DFT results

| compound | system | functional | remark | vertical IP [eV] | AIE [eV] | E(neutral) − E(anion) with both at the neutral equilibrium geometry [eV] | adiabatic electron affinity [eV] | VDE of the anion [eV] |
|---|---|---|---|---|---|---|---|---|
| gaseous VO(OiPr)2 | name: diisopropoxooxovanadium | r2SCAN-D4//ωB97X-D3(BJ) | not checked against measurements | 7.70 | 7.45 | 0.55 | 0.96 | 1.41 |